Calculated properties

C1 N2 Ti6(001) (space group P4₂/mnm), 9.1 Å thick layer; mBEEF (remark: doubtful: it includes the strain energy of another functional's geometry); surface formation energy 2.67 J m⁻²